First-principles data

hexagonal HfMn6Sn6 in P6/mmm was studied in optB88-vdW, where its net spin moment equals 0.97 μB per atom.
tetragonal NaMnBi in P4/nmm (+1.5% biaxial strain in the (110) plane, other dimensions held) was studied in vdW-DF-cx, where its maximum atom-resolved spin moment equals 4.200 Bohr magnetons. In experiments on unstrained NaMnBi (PbFCl type, P4/nmm), the ordered moment is 4.58 μB (for Mn, extrapolated to 0 K).